Simulation summary

1. Zr3Ti2TaN6 in C2/m, (010) surface, 9.4 Å film: DFT (r2SCAN) mean distance to the nearest neighbour 2.105 Å, distance between the film's outermost nuclei 7.720 Å, shortest distance between two atoms 1.983 Å
2. InCu2Mg(110) surface in Fm-3m, cubic, 8.9 Å thick: DFT (r2SCAN) mean distance to the nearest neighbour 2.651 Å, distance between the film's outermost nuclei 7.614 Å, shortest distance between two atoms 2.571 Å
3. AlIn3O6(11-20) surface in P-6m2, hexagonal, 5.1 Å thick: hybrid DFT (HSE06) mean distance to the nearest neighbour 1.946 Å, distance between the film's outermost nuclei 3.805 Å, shortest distance between two atoms 1.765 Å
4. Sn2ZrS4Se2 in C2/m, monoclinic, nanosheet, 2 ML: HSE06+D3 mean distance to the nearest neighbour 2.585 Å, height between the outermost atoms 9.405 Å, mean spacing of the layers 6.236 Å